With DD-r²SCANH with spin-orbit coupling, we obtain for SiAsH (R-3) a computed band gap of 2.97 eV.
With r²SCAN+U+rVV10 fit to orders, mean field, we obtain for V3TeBr7 (P1) a mean-field estimate of the Curie point from Jij fitted to spin-configuration energies of 172 K.
With r²SCAN+rVV10, we obtain for Sr[B(OH)4]2 (#126) an enthalpy of formation of -1.70 eV per atom.
With DFT-PBE, we obtain for LaEuAl2O6 (R32) a maximum atomic magnetic moment μ_max of 6.12 Bohr magnetons, a magnetisation μ0M of 0.64 T, a spin polarization ratio at the Fermi energy (absolute value) of 100 % and an E(lowest non-FM order) − E(FM) of 55 meV per magnetic atom.
With r²SCAN+rVV10, we obtain for Cs4Ra2SnAs4 (#9) an enthalpy of formation of -0.81 eV per atom.
Calculations on LaTiBO5 (#144) with DFT (r2SCAN) yield an enthalpy of formation of -3.28 eV per atom.
With r²SCAN+rVV10, we obtain for N2S3Cl2 (P21) an enthalpy of formation of 0.16 eV per atom.
With DFT (r2SCAN), we obtain for Mg2Ni3Sn (#164) a magnetic moment per atom of 0.00 μB/atom.
Calculations on TiNbO4 (#65) with DFT (r2SCAN) yield a maximum atomic magnetic moment μ_max of 0.28 Bohr magnetons, a magnetisation μ0M of 0.14 T, a spin polarization ratio at the Fermi energy (absolute value) of 70 % and an E(lowest non-FM order) − E(FM) of 10 meV per magnetic atom.
With PBE0, we obtain for NaAuTl (#63) a D_calc of 9.98 g cm⁻³.
Calculations on RbW3Te3 (P63/m) (no spin) with r²SCAN+rVV10 yield a computed band gap of 0.00 eV.
Calculations on CuRhSe2 (P-3m1) with r²SCAN+rVV10 yield a D_calc of 7.95 g cm⁻³, an energy above the convex hull of competing phases of 101 meV atom⁻¹ and a cohesion energy of 4.16 eV per atom.
Calculations on Be4ReN5 (#9) (compare: mixture) with DFT-PBEsol yield a PBEsol band gap of 1.16 eV.
With DFT (r2SCAN), we obtain for Ta2VPN (Cmcm) a D_calc of 11.78 g cm⁻³, a cohesion energy of 6.72 eV per atom and a total DOS at the Fermi energy of 0.576 per eV per atom.
Calculations on Au2SnBi (P-6m2) with DFT (r2SCAN) yield a shear modulus μ of 16 GPa and a Young modulus of 44 GPa.
With DFT (r2SCAN), we obtain for θ-CuGa2 (#123) an enthalpy of formation of -0.08 eV per atom.